{"compound": "CHCHCCH2O on the (10-15) surface of ruthenium", "method": "rev-vdW-DF2", "shortest bond from adsorbate C to surface Ru [Å]": 2.08, "shortest bond from adsorbate O to surface Ru [Å]": 2.05, "longest C-H bond length within the adsorbate [Å]": 1.12, "longest C-C bond length within the adsorbate [Å]": 1.51, "C-O bond length within the adsorbate [Å]": 1.43}